Crystal, Symmetry, Case, Functional, out-of-plane strain ε_⊥ for the (001) orientation [%]
CaAuF5, P-1, +0.5% isotropic strain within the (001) plane, r2SCAN, -0.380